Rb₃RhCl₅F (#8) by LDA (remark: doubtful: it includes the strain energy of another functional's geometry) => enthalpy of mixing ΔH_mix from the P3̄m1 end members Rb₃RhCl₆ and Rb₃RhF₆ 7.614 meV per atom